[DD-PBE0 on HSE06 geometries] wurtzite aluminum nitride, substitutional S on the N site neighboring substitutional Zr on the Al site (SN–ZrAl), charge -1, spin 1/2, about C1 symmetry, nucleus: Al with 4 N at 1.83 to 1.91 Å, 3.12 Å from the atom with the most spin (remark: the ground state is unsure): ²⁷Al C_Q = -5.33 MHz, Voronoi spin population of the atom = 0.001 electrons